Simulation summary

Compound  Space group  Theory  Remark  Result
Rb2SnO2S  Cmcm  HSE06  -  theoretical direct gap Eg^dir 3.44 eV; theoretical band gap in the presence of spin-orbit coupling 3.44 eV; theoretical lowest direct energy gap with spin–orbit effects 3.44 eV
CsYFeCl6  C2  HSE06  -  theoretical direct gap Eg^dir 3.86 eV
C18H16N2O2S2  P-1  HSE06  -  theoretical direct gap Eg^dir 3.82 eV; theoretical band gap in the presence of spin-orbit coupling 3.75 eV
CsRbY2Se4  P-6m2  HSE06  -  theoretical direct gap Eg^dir 3.55 eV; theoretical band gap in the presence of spin-orbit coupling 2.60 eV; theoretical lowest direct energy gap with spin–orbit effects 3.44 eV
C16H9N3O2  Cc  HSE06  -  theoretical direct gap Eg^dir 2.99 eV; theoretical band gap in the presence of spin-orbit coupling 2.99 eV
Rb3BrClF  P21/m  HSE06  -  theoretical direct gap Eg^dir 5.90 eV; theoretical band gap in the presence of spin-orbit coupling 5.76 eV; theoretical lowest direct energy gap with spin–orbit effects 5.76 eV
ScAlF6  Fm-3m  GW (G0W0@r2SCAN)  -  theoretical direct gap Eg^dir 12.47 eV; QP weight at the VBM 0.81; quasiparticle residue at the bottom of the conduction band 0.90
Tl3OF  P21/m  HSE06  -  theoretical direct gap Eg^dir 1.45 eV; theoretical band gap in the presence of spin-orbit coupling 1.02 eV; theoretical lowest direct energy gap with spin–orbit effects 1.36 eV
Li3WF7  R3m  HSE06  -  theoretical direct gap Eg^dir 3.32 eV
Cs3Li2CeCl9  P-3m1  HSE06  -  theoretical direct gap Eg^dir 2.27 eV; theoretical band gap in the presence of spin-orbit coupling 2.18 eV
CsMn4O8  C2/m  r2SCAN+U  -  theoretical direct gap Eg^dir 1.11 eV
Ba2ZnSb2  Cmc21  HSE06  -  theoretical direct gap Eg^dir 0.81 eV; theoretical band gap in the presence of spin-orbit coupling 0.67 eV; theoretical lowest direct energy gap with spin–orbit effects 0.67 eV
Rb3K2AuBi2  R-3m  HSE06  -  theoretical direct gap Eg^dir 1.19 eV; theoretical band gap in the presence of spin-orbit coupling 0.39 eV; theoretical lowest direct energy gap with spin–orbit effects 0.75 eV
CaNb3O6  Immm  HSE06  -  theoretical direct gap Eg^dir 0.49 eV
KAsOF4  P21/c  HSE06  -  theoretical direct gap Eg^dir 6.51 eV; theoretical band gap in the presence of spin-orbit coupling 6.40 eV
Ag2AuNpO6  C2/m  HSE06  -  theoretical direct gap Eg^dir 1.59 eV; theoretical band gap in the presence of spin-orbit coupling 1.43 eV; theoretical lowest direct energy gap with spin–orbit effects 1.56 eV
K2DyPuO6  Fm-3m  HSE06  4f levels left out  theoretical direct gap Eg^dir 3.20 eV
C12H12CdN4O5S  P-1  HSE06  -  theoretical direct gap Eg^dir 3.81 eV; theoretical band gap in the presence of spin-orbit coupling 3.81 eV
Ac2TeSe2  P-3m1  r2SCAN+rVV10  -  theoretical direct gap Eg^dir 2.62 eV; theoretical band gap in the presence of spin-orbit coupling 2.18 eV
RbPaO2S  P4mm  HSE06  -  theoretical direct gap Eg^dir 3.43 eV; theoretical band gap in the presence of spin-orbit coupling 3.02 eV; theoretical lowest direct energy gap with spin–orbit effects 3.19 eV
C4H6Ag2Mo4N6O13  P-1  HSE06  -  theoretical direct gap Eg^dir 2.70 eV; theoretical band gap in the presence of spin-orbit coupling 2.68 eV
CuCdCl4·4H2O  P-1  HSE06  -  theoretical direct gap Eg^dir 3.61 eV
CuSbTeO6  P-31c  HSE06  -  theoretical direct gap Eg^dir 0.13 eV
Sr2LaPaS6  R3  HSE06  -  theoretical direct gap Eg^dir 3.37 eV; theoretical band gap in the presence of spin-orbit coupling 3.18 eV; theoretical lowest direct energy gap with spin–orbit effects 3.21 eV